Computed values

| Formula | Symmetry | Method | Mean atomic volume [Å^3/atom] |
|---|---|---|---|
| LuAlTa<sub>2</sub>O<sub>8</sub> | #65 | DFT-PBEsol | 11.5 |
| FeP<sub>2</sub> (iron diphosphide) | #140 | TM | 11.5 |
| Sc<sub>4</sub>S | #166 | MS1 | 23.2 |
| HfFeNiSi<sub>2</sub> | #119 | MACE-MPA-0 (machine-learned potential) | 13.7 |